First-principles data

Calculations on VCoSi (F-43m) (+1.6% biaxial strain in the (001) plane) with r2SCAN meta-GGA yield a lowest optical phonon at the zone centre (negative if imaginary) of 291.1 cm⁻¹, a mean lattice thermal conductivity at 300 K of 52.72 W/(m K), a lattice thermal conductivity across the c axis at 300 K of 50.98 W/(m K), a lattice thermal conductivity along the c axis at 300 K of 56.21 W/(m K) and a mean lattice thermal conductivity at 300 K with a single isotope of each element of 53.56 W/(m K). With MACE-MPA-0 (machine-learned potential), we obtain for CaRuO4 (I41/a) (-0.5% biaxial strain in the (001) plane) a lowest optical phonon at the zone centre (negative if imaginary) of 71.24 cm⁻¹.